Calculated properties

hexagonal Mn3N(11-20) surface (P-6m2), 7.7 Å slab | r²SCAN (remark: doubtful) | specific surface energy: 1.07 J m⁻²
tetragonal Co4HfNb2V5 (I4/mmm) | GGA-PBEsol | atomic volume: 13.5 A^3/atom